CrB-type tantalum monoboride by r2SCAN => thermal expansion at 300 K (a) 4.8 ppm/K, thermal expansion at 300 K (b) 5.4 ppm/K, thermal expansion at 300 K (c) 4.4 ppm/K
Al2SbAs [P-4m2] by r2SCAN+rVV10 => thermal expansion at 300 K (a) 4.8 ppm/K, thermal expansion at 300 K (b) 4.8 ppm/K, thermal expansion at 300 K (c) 4.1 ppm/K
TiGe2 [P6222] by r2SCAN => thermal expansion at 300 K (a) 14.3 ppm/K, thermal expansion at 300 K (b) 14.3 ppm/K, thermal expansion at 300 K (c) 9.8 ppm/K
2H delafossite copper(I) aluminate by r2SCAN => thermal expansion at 300 K (a) 8.5 ppm/K, thermal expansion at 300 K (b) 8.5 ppm/K, thermal expansion at 300 K (c) 2.1 ppm/K [lab value: CuAlO2 (delafossite, R-3m): linear thermal expansion coefficient 11 10⁻⁶/K (along a), linear thermal expansion coefficient 4.1 10⁻⁶/K (along c, 298 to 1273 K)]
ordered In0.125Ga0.875N [Cm] by r2SCAN => thermal expansion at 300 K (a) 3.7 ppm/K, thermal expansion at 300 K (b) 4.1 ppm/K, thermal expansion at 300 K (c) 4.0 ppm/K
B4C [Cm] by r2SCAN => thermal expansion at 300 K (a) 2.5 ppm/K, thermal expansion at 300 K (b) 2.3 ppm/K, thermal expansion at 300 K (c) 2.2 ppm/K [lab value: B4C (R-3m): linear thermal expansion coefficient 4.5 10⁻⁶/K (approximate), linear thermal expansion coefficient 4.5 10⁻⁶/K (average)]
La3Ni2B2N3 [I4/mmm] by r2SCAN => thermal expansion at 300 K (a) 6.3 ppm/K, thermal expansion at 300 K (b) 6.3 ppm/K, thermal expansion at 300 K (c) 17.9 ppm/K
AgCu2SbS4 [I-42m] by r2SCAN => thermal expansion at 300 K (a) 13.2 ppm/K, thermal expansion at 300 K (b) 13.2 ppm/K, thermal expansion at 300 K (c) 5.5 ppm/K
Ag3PSe4 [Pmn21] by r2SCAN => thermal expansion at 300 K (a) 42.0 ppm/K, thermal expansion at 300 K (b) -18.8 ppm/K, thermal expansion at 300 K (c) 46.0 ppm/K
Ti2InN MAX phase by r2SCAN => thermal expansion at 300 K (a) 11.8 ppm/K, thermal expansion at 300 K (b) 11.8 ppm/K, thermal expansion at 300 K (c) 3.8 ppm/K
NaMgBO3 [C2/c] by r2SCAN => thermal expansion at 300 K (a) 15.0 ppm/K, thermal expansion at 300 K (b) 4.5 ppm/K, thermal expansion at 300 K (c) 18.5 ppm/K
ordered Mg0.5Hg0.5SiAs2 [I-4] by r2SCAN => thermal expansion at 300 K (a) 8.9 ppm/K, thermal expansion at 300 K (b) 8.9 ppm/K, thermal expansion at 300 K (c) 0.1 ppm/K
Ta3W [Immm] by r2SCAN => thermal expansion at 300 K (a) 5.4 ppm/K, thermal expansion at 300 K (b) 5.2 ppm/K, thermal expansion at 300 K (c) 5.9 ppm/K
iron monoboride (FeB) [Cmcm] by r2SCAN => thermal expansion at 300 K (a) 8.3 ppm/K, thermal expansion at 300 K (b) 4.9 ppm/K, thermal expansion at 300 K (c) 8.7 ppm/K [lab value: FeB (Pnma): linear thermal expansion coefficient 9.5 10⁻⁶/K (approximate, up to about 100 C)]
Fe5B3 [I4/mcm] by r2SCAN => thermal expansion at 300 K (a) 6.3 ppm/K, thermal expansion at 300 K (b) 6.3 ppm/K, thermal expansion at 300 K (c) 10.1 ppm/K
β-barium orthotitanate by r2SCAN => thermal expansion at 300 K (a) 3.8 ppm/K, thermal expansion at 300 K (b) 11.8 ppm/K, thermal expansion at 300 K (c) 26.0 ppm/K
YGe3 [Cmcm] by r2SCAN => thermal expansion at 300 K (a) 30.0 ppm/K, thermal expansion at 300 K (b) 4.2 ppm/K, thermal expansion at 300 K (c) 17.4 ppm/K
3R-CaSi2 [R-3m] by r2SCAN => thermal expansion at 300 K (a) 7.5 ppm/K, thermal expansion at 300 K (b) 7.5 ppm/K, thermal expansion at 300 K (c) 12.2 ppm/K
Ba4IrO6 [R-3c] by r2SCAN => thermal expansion at 300 K (a) 13.3 ppm/K, thermal expansion at 300 K (b) 13.3 ppm/K, thermal expansion at 300 K (c) 8.9 ppm/K
CaGe(PO4)2 [C2/c] by r2SCAN => thermal expansion at 300 K (a) 15.7 ppm/K, thermal expansion at 300 K (b) 3.7 ppm/K, thermal expansion at 300 K (c) 10.5 ppm/K
ordered TiGe1.5Si0.5 [C222_1] by r2SCAN => thermal expansion at 300 K (a) 11.7 ppm/K, thermal expansion at 300 K (b) 13.6 ppm/K, thermal expansion at 300 K (c) 9.9 ppm/K
WC-type niobium mononitride by r2SCAN => thermal expansion at 300 K (a) 4.6 ppm/K, thermal expansion at 300 K (b) 4.6 ppm/K, thermal expansion at 300 K (c) 4.1 ppm/K [lab value: NbN (cubic, Fm-3m): linear thermal expansion coefficient 10.1 10⁻⁶/K (293 to 1273 K); NbN (fcc, Fm-3m): linear thermal expansion coefficient 10.1 10⁻⁶/K]
Nb3B2 [P4/mbm] by r2SCAN => thermal expansion at 300 K (a) 5.0 ppm/K, thermal expansion at 300 K (b) 5.0 ppm/K, thermal expansion at 300 K (c) 5.7 ppm/K [lab value: linear thermal expansion coefficient 13.8 10⁻⁶/K (300 to 1300 K)]
yttrium nickel borocarbide (YNi2B2C) [I4/mmm] by r2SCAN => thermal expansion at 300 K (a) 11.7 ppm/K, thermal expansion at 300 K (b) 11.7 ppm/K, thermal expansion at 300 K (c) -0.1 ppm/K
ThCr2Si2-type SmIr2Si2 by r2SCAN => thermal expansion at 300 K (a) 6.3 ppm/K, thermal expansion at 300 K (b) 6.3 ppm/K, thermal expansion at 300 K (c) 8.5 ppm/K
SrGa2Se4 [Cccm] by r2SCAN+rVV10 => thermal expansion at 300 K (a) 6.7 ppm/K, thermal expansion at 300 K (b) 17.0 ppm/K, thermal expansion at 300 K (c) 17.2 ppm/K
shandite Co3In2S2 by r2SCAN => thermal expansion at 300 K (a) 10.5 ppm/K, thermal expansion at 300 K (b) 10.5 ppm/K, thermal expansion at 300 K (c) 24.0 ppm/K
Ba4Mn3O10 [Cmce] by r2SCAN+U => thermal expansion at 300 K (a) 10.3 ppm/K, thermal expansion at 300 K (b) 15.0 ppm/K, thermal expansion at 300 K (c) 8.5 ppm/K
Mo3Te4 [R-3] by r2SCAN => thermal expansion at 300 K (a) 15.8 ppm/K, thermal expansion at 300 K (b) 15.8 ppm/K, thermal expansion at 300 K (c) -5.0 ppm/K
YIr3B2 [P6/mmm] by r2SCAN => thermal expansion at 300 K (a) 3.2 ppm/K, thermal expansion at 300 K (b) 3.2 ppm/K, thermal expansion at 300 K (c) 19.9 ppm/K
LaRhIn [P-62m] by r2SCAN => thermal expansion at 300 K (a) 16.0 ppm/K, thermal expansion at 300 K (b) 16.0 ppm/K, thermal expansion at 300 K (c) 10.6 ppm/K
4H-silicon carbide [P6_3mc] by r2SCAN => thermal expansion at 300 K (a) 2.5 ppm/K, thermal expansion at 300 K (b) 2.5 ppm/K, thermal expansion at 300 K (c) 2.4 ppm/K [lab value: linear thermal expansion coefficient 4.2 10⁻⁶/K (4H, in the basal plane), linear thermal expansion coefficient 4.13 10⁻⁶/K (4H, along c)]